## gaseous MoH(CH3CH(CH3)O)Cp2
ωB97X-D3(BJ) results
dipole moment: 2.68 D

## gaseous W(SiH3)(OH)F4
ωB97X-D3(BJ) results
dipole moment: 0.93 D

## gaseous WBrF5
ωB97X-D3(BJ) results
dipole moment: 1.01 D

## gaseous Fe(C6H8P)(C5H5) (C6H8P has SMILES PCc1cc[cH-]c1), from the crystal with space group P21/c, 4 formula units per primitive cell
rev-vdW-DF2 results
dipole moment: 1.03 D
lowest harmonic wavenumber: 34 cm-1
mean Fe-C bond length: 2.034 Å